| Compound | Symmetry | Theory | Remark | Result |
|---|---|---|---|---|
| orthorhombic Co5IrPt6 | Immm, #71 | DFT-r2SCAN | - | ⟨V_Bader⟩(Co) 10.0 Å³; ⟨V_Bader⟩(Ir) 15.5 Å³; ⟨V_Bader⟩(Pt) 16.5 Å³ |
| Na3Fe2(PO4)3 | C2/c | r2SCAN+U | - | ⟨V_Bader⟩(Na) 8.4 Å³; ⟨V_Bader⟩(Fe) 7.6 Å³; ⟨V_Bader⟩(P) 2.8 Å³; ⟨V_Bader⟩(O) 15.5 Å³ |
| Hg3CdF8 | Pm-3m | DFT-r2SCAN | - | average electron effective mass 0.35 m_0 |
| hexagonal Ta5Al3C | P63/mcm, #193 | DFT-r2SCAN | - | Ta 5d orbital occupancy per atom 4.0; centre of gravity of the occupied Ta 5d states with respect to the Fermi energy -2.65 eV; Al 3p orbital occupancy per atom 2.4; centre of gravity of the occupied Al 3p states with respect to the Fermi energy -3.04 eV; C 2p orbital occupancy per atom 3.2; centre of gravity of the occupied C 2p states with respect to the Fermi energy -4.67 eV |
| trigonal KPaNb2O8 | P-3m1, #164 | DFT-r2SCAN | - | energy above the convex hull 122 meV atom⁻¹; cohesive energy 6.58 eV atom⁻¹; density ρ 4.19 g/cm³; SOC-corrected formation energy -3.020 eV atom⁻¹ |
| cubic Cr4RuPt | F-43m, #216 | DFT-r2SCAN | metallic, and in good metals electrons carry most of the heat | B/G 2.07; speed of sound (longitudinal) 6.39 km/s; transverse speed of sound 3.46 km/s; average sound speed v_avg 3.86 km/s; T_D 499 K; minimum phonon thermal conductivity 1.4 W/mK |
| tetragonal MnRh6Ir | P4/mmm, #123 | DFT-r2SCAN | - | Mn spin moment magnitude (with SOC) 3.80 μB |
| Cs2Pb2PaS6 | C2/m | r2SCAN+rVV10 | - | Pa–S nearest-neighbor distance 2.65 Å; Pb–S nearest-neighbor distance 2.88 Å; Cs–S nearest-neighbor distance 3.47 Å |
| triclinic C12H11ClN4O | P-1, #2 | r2SCAN+rVV10 | - | conduction-band density-of-states effective mass 8.6 m_0; conduction-band effective DOS at room temperature 6.3e+20 per cm³; energy distance from the lowest conduction band to the next 0.24 eV; hole effective mass m_h* 9.5 m_0; hole density-of-states effective mass 6.8 m_0; hole effective density of states (Nv) at room temperature 4.4e+20 per cm³ |
| monoclinic ordered Na1.5Li0.5TcO3 | C2/m, #12 | DFT-r2SCAN | - | max. atomic-sphere spin moment m_s 1.70 μB |
| hexagonal KLuTe2 | P63/mmc, #194 | DFT-HSE06 | - | computed smallest direct band-gap energy E_g,dir 2.99 eV; computed band gap including spin-orbit coupling 1.67 eV; computed E_g^dir (with SOC) 2.69 eV |
| tetragonal BaZn9Al4 | I4/mcm, #140 | DFT-r2SCAN | - | electronic density of states at the Fermi level N(E_F) 0.26 per eV per atom |
| orthorhombic La5PdTe2 | Pbam, #55 | r2SCAN+rVV10 | - | computed bandgap 0.00 eV |
| monoclinic Ca3SiN3H | C2/c, #15 | DFT-r2SCAN | - | conduction-band density-of-states effective mass 2.6 m_0; conduction-band effective DOS at room temperature 1.1e+20 per cm³; energy distance from the lowest conduction band to the next 0.00 eV; hole effective mass m_h* 5.3 m_0; hole density-of-states effective mass 6.5 m_0; hole effective density of states (Nv) at room temperature 4.2e+20 per cm³ |
| CaBi2ScO6 | R3 | r2SCAN shifted to the HSE06 gap | - | refractive index in the long-wavelength limit 2.49; high-frequency relative permittivity 6.18; index of refraction at 589 nm 2.43; static electronic birefringence 0.071; double refraction for 589 nm light 0.301; direct absorption onset at α = 1 μm⁻¹ 1.06 eV |
| orthorhombic KNa2AlP2 | Ibam, #72 | r2SCAN+rVV10 shifted to the HSE06 gap | - | refractive index in the long-wavelength limit 2.44; high-frequency relative permittivity 5.96; index of refraction at 589 nm 2.81; static electronic birefringence 0.149; double refraction for 589 nm light 0.257; direct absorption onset at α = 1 μm⁻¹ 2.24 eV |
| orthorhombic Sr2PrCu2GaO7 | Ima2, #46 | r2SCAN+U | - | Cu quadrupolar coupling constant C_Q (absolute value) 62.0 MHz; highest Cu NQR frequency 31.0 MHz; electric field gradient V_zz at Ga -9.10 ×10²¹ V/m²; asymmetry parameter of the electric field gradient at Ga 0.11; Ga quadrupolar coupling constant C_Q (absolute value) 37.6 MHz; highest Ga NQR frequency 18.8 MHz |
| orthorhombic Y4Mg5Sn6 | Cmc21, #36 | DFT-r2SCAN | - | ⟨V_Bader⟩(Y) 18.6 Å³; ⟨V_Bader⟩(Mg) 7.6 Å³; ⟨V_Bader⟩(Sn) 47.0 Å³ |
| monoclinic Ba2UO2(PO4)2 | C2/m, #12 | DFT-r2SCAN | - | P–O nearest-neighbor distance 1.52 Å; U–O nearest-neighbor distance 1.79 Å; Ba–O nearest-neighbor distance 2.66 Å |
| MnFe2(PO4)2·2H2O | P-1 | DFT-HSE06 | - | computed smallest direct band-gap energy E_g,dir 4.10 eV |
| monoclinic Y2Ru2Zn3 | C2/m, #12 | DFT-r2SCAN | - | Y 4d PDOS at E_F (states/eV/Y atom) 0.85; Ru 4d PDOS at E_F (states/eV/Ru atom) 0.83; Zn 3d PDOS at E_F (states/eV/Zn atom) 0.016 |
| triclinic Cs2SnP4O13 | P-1, #2 | DFT-r2SCAN | - | V/N 16.4 Å3/atom |
| monoclinic Ca3Ce2PuP6 | C2/m, #12 | DFT-r2SCAN | - | conduction-band density-of-states effective mass 13 m_0; conduction-band effective DOS at room temperature 1.2e+21 per cm³; energy of the next same-spin conduction band above the lowest conduction band 0.04 eV; hole effective mass m_h* 1.6 m_0; hole density-of-states effective mass 1.5 m_0; hole effective density of states (Nv) at room temperature 4.6e+19 per cm³ |
| tetragonal ZrTiZnGa | I-4m2, #119 | DFT-r2SCAN | - | Ti–Zn nearest-neighbor distance 2.86 Å; Zr–Ga nearest-neighbor distance 2.86 Å; Zr–Zn nearest-neighbor distance 2.86 Å |
| Na6FeBr2Cl6 | Fm-3m | DFT-HSE06 | - | computed smallest direct band-gap energy E_g,dir 3.96 eV |
| monoclinic GaV2Te4 | C2/m, #12 | r2SCAN+rVV10 | - | computed band gap including spin-orbit coupling 0.00 eV |
| monoclinic Mg2AgZn6 | C2/m, #12 | DFT-r2SCAN | - | position of the reflectivity dip 580 nm; dip reflectance 70 % |
| monoclinic K4Np3MoO12 | C2/m, #12 | r2SCAN+U | - | magnetization 0.20 T |
| trigonal Sc2Ag4In3 | P-3m1, #164 | DFT-r2SCAN | - | σ_abs/V for a small spherical nanoparticle in water at λ = 400–700 nm 16 μm²/μm³; σ_abs/V for a small spherical nanoparticle in water at λ = 700–1350 nm 4.4 μm²/μm³ |
| monoclinic La4Ga2Si5 | P2/m, #10 | DFT-r2SCAN | - | unscreened Drude plasma energy 2.73 eV; lowest principal unscreened plasma frequency 2.45 eV; energy of the lowest plasmon mode 13.50 eV; plasmonic FOM (−Re ε/Im ε) at 633 nm 0.05; total solar absorptance of an opaque surface 46 %; visible light transmittance of a 10 nm film 26 % |
| trigonal AcCoTcO6 | P312, #149 | r2SCAN+U | - | m_e* (∥ ab) 9.6 m_0; electron effective mass m_e* along the c direction 5.0 m_0 |
| tetragonal LaRuAsN | P4/nmm, #129 | DFT-r2SCAN | - | unscreened Drude plasma energy 3.21 eV; lowest principal unscreened plasma frequency 2.93 eV; energy of the lowest plasmon mode 0.95 eV; onset of interband transitions 1.19 eV; spectral width of the transmission window above the plasmon 0.25 eV; total solar absorptance of an opaque surface 65 % |